* chalcopyrite CdSiAs2(110) (I-42d): the study of adsorption in HSE06+D4 (starting from r²SCAN+rVV10's structures) adsorption energy of oxygen from HSE06 with the D4 dispersion correction 0.13 eV, adsorption energy of sulfur from HSE06 with the D4 dispersion correction -0.38 eV, HSE06-D4 adsorption energy of O relative to that of S 0.507 eV
* orthorhombic TiNbAs (titanium niobium arsenide) (Pnma), (210)-oriented surface: the study of adsorption in HSE06+D4 (starting from r²SCAN's structures) adsorption energy of oxygen from HSE06 with the D4 dispersion correction -2.72 eV
* tetragonal Si2BP(102) (I-42d), slab: large: the study of adsorption in HSE06+D4 (starting from r²SCAN's structures) adsorption energy of oxygen from HSE06 with the D4 dispersion correction -1.17 eV
* cubic Nb3Te (niobium telluride) (Pm-3n), (211)-oriented surface: the study of adsorption in HSE06+D4 (starting from r²SCAN's structures) adsorption energy of oxygen from HSE06 with the D4 dispersion correction -2.325 eV